- monoclinic LiMn5Br12 [C2/m]: r2SCAN+U+rVV10 number of electrons in occupied 3d states per Mn atom 5.2, centre of gravity of the occupied Mn 3d states with respect to the Fermi energy -3.48 eV, number of electrons in occupied 4p states per Br atom 5.5, centre of gravity of the occupied Br 4p states with respect to the Fermi energy -2.27 eV
- monoclinic Zr3CN2 [C2/c]: r²SCAN (remark: metallic, and in good metals electrons carry most of the heat) Pugh ratio (K/G) 1.45, longitudinal wave speed c_L 8.30 km s⁻¹, transverse sound velocity 4.98 km s⁻¹, mean sound speed 5.51 km s⁻¹, Debye temperature θ_D 708 K, minimum phonon thermal conductivity 1.9 W/(m·K)
- triclinic C20H20CoN2O8 [P-1]: r2SCAN+rVV10 modulus of the cobalt nuclear quadrupole coupling e²Qq/h 133 MHz, highest Co NQR frequency 27.0 MHz
- beta-magnesium silver antimonide: r²SCAN Re ε_r at 633 nm wavelength 23, imaginary dielectric function ε_2(633 nm) 20